First-principles data

Hf0.5Zr0.5O2:Sc (Pca2₁, 6.25% cation-site substitution, 1.56% of O sites vacant for charge balance), (001) film at +2% biaxial strain, one quasi-random Hf15Zr15Sc2O63 cell by r2SCAN+rVV10 -> mean Born effective charge of Sc 3.92 e, mean Born effective charge of Hf 5.21 e, mean Born effective charge of Zr 5.29 e, mean Born effective charge of O -2.62 e
O-deficient, Sc-doped monoclinic HfO2 (P21/c), 6.25% of cation sites holding Sc and 1.56% of O sites empty for charge neutrality, clamped to the polar phase's (111) plane at 0% biaxial strain, in its own lowest orientation, one quasi-random Hf30Sc2O63 cell by r2SCAN+rVV10 (remark: the monoclinic phase is strongly distorted) -> mean Born effective charge of Sc 3.92 e, mean Born effective charge of Hf 5.17 e, mean Born effective charge of O -2.58 e